Rb6I5Br (#12) by DFT-HSE06 → calculated minimum direct band gap 4.93 eV, calculated E_gap with SO coupling 4.60 eV, calculated smallest same-k valence-to-conduction gap with SOC 4.60 eV
FrK2Br3 (#164) by DFT-HSE06 → calculated minimum direct band gap 5.22 eV, calculated E_gap with SO coupling 5.04 eV, calculated smallest same-k valence-to-conduction gap with SOC 5.04 eV
Na2TlPuBr8 (P2/m) by DFT-HSE06 → calculated minimum direct band gap 1.69 eV
Na3LiTi2O6 (#12) by DFT-HSE06 → calculated minimum direct band gap 4.95 eV, calculated E_gap with SO coupling 4.83 eV
Sr2VO(PO4)2 (#9) by r2SCAN+U → calculated minimum direct band gap 1.41 eV
Na2HgIn2Br6 (#12) by DFT-HSE06 → calculated minimum direct band gap 2.66 eV, calculated E_gap with SO coupling 2.67 eV, calculated smallest same-k valence-to-conduction gap with SOC 2.67 eV
La3ScTe6 (#58) by r2SCAN+rVV10 → calculated minimum direct band gap 0.11 eV, calculated E_gap with SO coupling 0.00 eV
C15H13N3 (#4) by DFT-HSE06 → calculated minimum direct band gap 4.62 eV, calculated E_gap with SO coupling 4.52 eV
C20H20N6O8Zn (#2) by DFT-HSE06 → calculated minimum direct band gap 3.88 eV, calculated E_gap with SO coupling 3.85 eV
K3NdHo2S6 (#12) by DFT-HSE06 (remark: 4f levels left out) → calculated minimum direct band gap 3.59 eV
C7H16NPSi (P21/m) by DFT-HSE06 → calculated minimum direct band gap 3.85 eV, calculated E_gap with SO coupling 3.77 eV
K2HfTeO6 (Fm-3m) by DFT-HSE06 → calculated minimum direct band gap 4.40 eV, calculated E_gap with SO coupling 4.37 eV, calculated smallest same-k valence-to-conduction gap with SOC 4.41 eV